acetylacetone (enol) adsorbed on hydroxylated hexagonal La2O3(0001), with 10.0 OH per nm², molecularly adsorbed at 0.83 per nm²; r²SCAN+rVV10 (remark: one of several forms of this termination; the surface is metastable, as it has a lower form; at best metastable, as a reacted form is lower in r2SCAN+rVV10; a bond of the surface opens); closest bonding distance of adsorbate C to surface La 3.02 Å; closest bonding distance of adsorbate O to surface La 2.67 Å; closest bonding distance of adsorbate C to surface O 1.40 Å